First-principles data

crystal, space group, case, functional, remark, result
CH3CH2CH3(a) → CH3CHCH3(a) + H(a) on the Si-terminated (112) face of the tetragonal polymorph of WSi2, -, -, optB88-vdW//rev-vdW-DF2, not checked against measurements, reaction energy (each species adsorbed separately) -0.86 eV
the gas-phase reaction Cd(OH)2 → Cd(OH) + OH, -, -, CCSD(T)//PBE0-D3(BJ), not checked against measurements, bond dissociation enthalpy at 298 K 342.6 kJ/mol
zinc-blende GeSi, F-43m, Au on Ge's site, DD-RSH-CAM, "unreliable, as a larger cell changes the relaxation energy greatly", mean phonon energy (electron capture at charge 0) 32 meV
amorphous-phase In2O3, -, "O atom (bonded to 4 In at 2.12 to 2.27 Å), defect-free, quenched sample 1", LAK on r2SCAN geometries, such values missed their lab check; a learned potential made the glass, quadrupole coupling C_Q of ¹⁷O 2.31 MHz
two-atom system of uncharged Mo and La in free space, -, "lowest electronic state found, spin-unrestricted", scalar-relativistic r2SCAN, -, net number of unpaired spins (0.8 Å apart) 1; net number of unpaired spins (0.9 Å apart) 1; net number of unpaired spins (1 Å apart) 1; net number of unpaired spins (1.1 Å apart) 1; net number of unpaired spins (1.2 Å apart) 1; net number of unpaired spins (1.3 Å apart) 1
α-cristobalite SiO2(101) with 4.9 single silanols per nm², -, "reaction O-Zr(C5H5)(NMe2)2* + H → O-Zr(C5H5)(NMe2)(NMeCH2)* + H2 (hydrogen abstraction by a radical; following O-H* + ZrCp(NMe2)3 → O-Zr(C5H5)(NMe2)2* + HNMe2; the grafted Zr is bonded to one O of the surface), 1.63 nm² cell", r2SCAN+rVV10, -, "highest occupied level of the slab (after the step, with any gaseous product gone, relative to vacuum) -3.57 eV; lowest unoccupied level of the slab (after the step, with any gaseous product gone, relative to vacuum) -2.02 eV; change in the cell's outward dipole (after the step, with any gaseous product gone, from the surface before the step) -0.06 e Å"
the reaction cyclo[CH2CH2CH2CHCH]* → cyclo[CH2CH2CHCHCH]* + H* on Co/Si-terminated CoSi2(110), -, -, optB88-vdW//rev-vdW-DF2, not checked against measurements, reaction energy (each species adsorbed separately) 0.68 eV
gaseous SnMe3Br, -, name: bromotrimethyltin, ωB97X-D3(BJ), -, zero-point energy 2.984 eV
low-density non-crystalline InGaZnO4 (mass density 4.75 g/cm³), -, "O atom (neighbours Ga at 1.90 Å (which has 4 O), In at 2.08 Å (5 O), In at 2.09 Å (4 O); 3.0 Å from the defect) at an O vacancy (charge +1; the missing O was bonded to 1 In and 2 Ga; nearest metals In at 1.7 Å, Ga at 1.8 Å, Ga at 2.3 Å, Ga at 3.2 Å and Ga at 3.6 Å)", LAK on r2SCAN geometries, a learned potential made the glass; this form is never the stable one in HSE06, net s spin on the atom (in its PAW sphere) 0.010 electrons; net p spin on the atom (in its PAW sphere) 0.051 electrons
gaseous SiCl(SH)⁻, -, "doublet, anion of: chloro(sulfanyl)silicon", ωB97X-D3(BJ), -, zero-point energy 0.276 eV
adsorbed palladium cluster of 4 atoms on clean GaN(10-10), -, "lowest form found, unreacted with the surface", r2SCAN+rVV10, this method missed its lab check, binding energy per atom against isolated adatoms (positive if bound) 0.43 eV; energy to detach one atom as an isolated adatom 0.70 eV; binding energy per atom against free atoms (positive if bound) 3.38 eV; energy to split into adsorbed clusters of 2 and 2 atoms 0.97 eV
W at the Σ5 symmetric tilt GB in bcc Mo with boundary plane (310) and tilt axis [001], -, "substituting for Mo, 6.37 solute atoms per nm²", r2SCAN + Landauer transport, this method missed its lab check on pure metals' clean boundaries; the solute hardly binds there; the solute's site lies off the boundary plane; may not be converged, specific resistance added to the clean boundary's 0.033 fΩ m²; specific resistance 0.701 fΩ m²; mean electron reflection probability 46.3 %; Landauer conductance per area 0.6598 ×10¹⁵ S/m²
amorphous 3:1:2 indium-gallium-zinc oxide, -, "Ga atom (bonded to 4 O; 3.80 Å from the defect) at interstitial H (charge +1; as a hydroxyl; nearest metals Zn at 2.2 Å, Ga at 2.5 Å, Ga at 2.8 Å, Zn at 2.8 Å and In at 3.0 Å)", HSE06 on r2SCAN geometries, such values missed their lab check; a learned potential made the glass, quadrupole coupling C_Q of ⁷¹Ga 12.7 MHz
"Cu2O(100) model of the Cu native oxide, with 5.6 bridging OH sites per nm²", -, "reaction [C6H6N]* + Ru(EtCp)2 → EtCp* + [C6H6N]Ru(EtCp) (Ru(EtCp)2 = bis(ethylcyclopentadienyl)ruthenium) at a full inhibitor layer of aniline (bound by aniline + OH* → C6H6N* + H2O; 4.2 per nm²), 1.43 nm² cell", HSE06-D3(BJ)//r2SCAN+rVV10, "not checked against measurements; a surface atom is drawn up, over an unknown barrier; from a constrained structure, not a true saddle", transition-state energy (relative to the separated reactants) 5.42 eV; activation barrier (from the adsorbed state) 6.16 eV
amorphous 1:3:6 indium-gallium-zinc oxide, -, "Ga atom (bonded to 4 O; to 5 O without the defect; 2.60 Å from the defect) at an O vacancy (charge 0; the missing O was bonded to 1 Ga and 3 Zn; nearest metals Zn at 1.5 Å, Zn at 1.6 Å, Zn at 1.9 Å, Ga at 2.6 Å and Zn at 3.1 Å)", HSE06 on r2SCAN geometries, such values missed their lab check; a learned potential made the glass; includes a lasting rearrangement of the glass, quadrupole coupling C_Q of ⁷¹Ga 27.2 MHz
gaseous InCl2(OPh)⁻, -, "doublet, anion of: dichloro(phenoxo)indium", ωB97X-D3(BJ), -, zero-point energy 2.616 eV
CH2CHC surface species on an Al3Ta(110) slab with aluminum termination, -, -, RPBE//rev-vdW-DF2, the same calculation in rev-vdW-DF2 missed its lab check, formation energy (against CH4(g) and H2(g)) 4.49 eV
"aqueous conversion of [NbOF3(OH)(H2O)]⁻ (distorted octahedral, singlet) to [NbOF3(OH)]⁻ (square pyramidal, singlet)", -, balanced by liquid water, ωB97M-V/SMD//B3LYP-D4 with no outer waters, not checked against measurements, standard Gibbs energy change at 25 °C 7.2 kJ/mol
polar orthorhombic (Pca21) Hf0.5Zr0.5O2 with Sc on 6.25% of the cation sites and compensating vacancies on 1.56% of the O sites, -, "(111) film at 0% biaxial strain, one quasi-random Hf15Zr15Sc2O63 cell", r2SCAN+rVV10, -, effective coordination number of O 3.4; mean bond length of O 2.135 Å
cubic copper, "Fm-3m, No. 225", Cu-site Ti at the (111) ISF, DFT (r2SCAN), -, Bader charge of Ti (on the site nearest the fault plane) 1.39 e; distance from Ti to its nearest atom (on the site nearest the fault plane) 2.566 Å; Bader charge of Ti (far from the fault) 1.39 e; distance from Ti to its nearest atom (far from the fault) 2.565 Å; relaxation volume (far from the fault) 5.2 Å³
amorphous MoO3 with 4.1 OH per nm² (a model of molybdenum's native oxide), -, "reaction O-H* + Ru(dmbd)(CO)3 → O-Ru(CO)3(dmbd·H)* (Ru(dmbd)(CO)3 = tricarbonyl(2,3-dimethylbutadiene)ruthenium), 1.46 nm² cell", rev-vdW-DF2//r2SCAN+rVV10, r2SCAN+rVV10 missed its lab check on barriers; a lower path may exist; a structure isn't fully relaxed; an electron probably moves on adsorption; one patch of a glass that a learned potential made; the path was followed in a higher electronic state, activation barrier (from the adsorbed state) 0.74 eV
diamond (carbon), -, "Ti at a substitutional site (TiC), in its lowest form at each charge", hybrid DFT (HSE06), -, "change in formation energy at a hydrostatic volume change of -1.5% (charge -1, Fermi level at the valence band top) 552 meV; change in formation energy at a hydrostatic volume change of +1.5% (charge -1, Fermi level at the valence band top) -542 meV; change in formation energy at -2% biaxial strain in the (001) plane in the most favourable orientation (charge -1, Fermi level at the valence band top) 973 meV; change in formation energy at +2% biaxial strain in the (001) plane in the most favourable orientation (charge -1, Fermi level at the valence band top) -1648 meV; change in formation energy at -1% strain under uniaxial stress along [110] in the most favourable orientation (charge -1, Fermi level at the valence band top) 214 meV; change in formation energy at +1% strain under uniaxial stress along [110] in the most favourable orientation (charge -1, Fermi level at the valence band top) -409 meV"
the reaction CH3C(C)CH* → CH3C(C)C* + H* on Ru(0001), -, -, optB88-vdW//rev-vdW-DF2, the same calculation in rev-vdW-DF2 missed its lab check, activation barrier from the adsorbed reactant 0.71 eV
amorphous 3:1:1 indium-gallium-zinc oxide, -, "O atom (bonded to 1 In, 1 Ga and 1 Zn; 2.43 Å from the defect) at interstitial H (charge -1; as a hydroxyl; nearest metals Zn at 2.3 Å, Zn at 2.5 Å, In at 2.5 Å, In at 2.8 Å and Ga at 3.0 Å)", DFT (r2SCAN), "such values missed their lab check; a learned potential made the glass; metals trap two of the electrons, and in HSE06 such forms are almost never as stable as charge +1; includes a lasting rearrangement of the glass", quadrupole coupling C_Q of ¹⁷O -3.71 MHz; field-gradient asymmetry η 0.67
the aqueous cleavage of the Si-N bond of Si(NHSiH3)2(OH)-NHSiH3 (a cluster model of silicon nitride) by HF with H3O⁺, -, "3 further explicit waters, etchant at 1 mol/L, its parts already together, associative path", r2SCAN-D4/SMD//B3LYP-D4, this method missed its lab check; the change with temperature is unreliable; ωB97M-V's Si-N barriers are far below those from measured etch rates, "log10 of the Eyring rate per bond in s⁻¹ (80 °C, 1 mol/L of preassociated etchant) 6.7"
bare (100)-oriented silicon surface with asymmetric dimers in a primitive (2×2) pattern, -, "C atom (bonded to 3 H and C; one of 2 alike) of intact adsorbed acetylacetone (enol), coverage 0.85 per nm²", HSE06 ΔSCF on r2SCAN+rVV10 geometries, "not checked against measurements; at best metastable, as a reacted form is lower", "core-level C 1s binding-energy shift (relative to C bonded to 3 H and C in gaseous Hacac, 1.49 Å from its heavy neighbour) -1.54 eV"
the gas-phase reaction RuI4 → RuI3 + I, -, -, ωB97M-V//PBE0-D3(BJ), "not checked against measurements; unsure, as CCSD(T) disagrees", bond dissociation enthalpy at 298 K 138.9 kJ/mol; Gibbs energy of reaction at 298 K and 1 bar 90 kJ/mol; Gibbs energy of reaction at 500 K and 1 bar 55 kJ/mol; Gibbs energy of reaction at 700 K and 1 bar 20 kJ/mol
first transition state in the aqueous cleavage of the Si-Si bond of Si(OH)3-SiH3 (a cluster model of silicon) by water, -, "2 further explicit waters, in pure water, associative path; at this point: Si-O forms and 2 H transfers", ωB97M-V/SMD//B3LYP-D4, -, Si-Si Wiberg bond order (bond to the leaving group) 0.85; intrinsic atomic orbital charge on the central Si 1.54 e; intrinsic atomic orbital charge on the leaving Si 0.23 e; Si-O Wiberg bond order (forming bond) 0.52
amorphous ternary oxide containing indium and gallium in a mole ratio of 1 to 2, -, "O atom (bonded to 2 In and 1 Ga; to 2 In and 2 Ga without the defect; 3.16 Å from the defect) at an O vacancy (charge 0; the missing O was bonded to 4 Ga; nearest metals Ga at 1.8 Å, Ga at 2.1 Å, Ga at 2.3 Å, Ga at 2.3 Å and Ga at 3.2 Å)", HSE06 on r2SCAN geometries, such values missed their lab check; a learned potential made the glass, quadrupole coupling C_Q of ¹⁷O -2.05 MHz
gas-phase dissociative electron attachment e⁻ + SiF4(NMe3) → SiF3(NMe3) + F⁻, -, -, r2SCAN-D4//ωB97X-D3(BJ), not checked against measurements, thermochemical threshold energy at 0 K 3.31 eV
β-trisilicon tetranitride, "P6_3/m, No. 176", "Si-site Fe (FeSi), charge -1, spin 5/2, about Cs symmetry, nucleus: Si with 4 N at 1.68 to 1.75 Å, 3.05 Å from the atom with the most spin, mean of 2 alike", PBEsol on HSE06 geometries, the isotropic part lacks core polarization, isotropic ²⁹Si hyperfine coupling a -4.75 MHz; axial ²⁹Si hyperfine coupling b (A∥ = a + 2b) -0.60 MHz
4H-carborundum, -, "interstitial P (P_i), 4H polytype, charge +1, no free-carrier scattering, 1e20 defects/cm³, averaged over directions", PBEsol (partly with r2SCAN force constants) + T-matrix and Boltzmann transport, "the same calculation in r2SCAN missed its lab check on dopants that give free carriers; the defect's scattering is probably a little low; from a small supercell, whose images affect the defect strongly", reduction of the lattice thermal conductivity at 300 K 66 %; added thermal resistivity at 300 K 4.5 m K/kW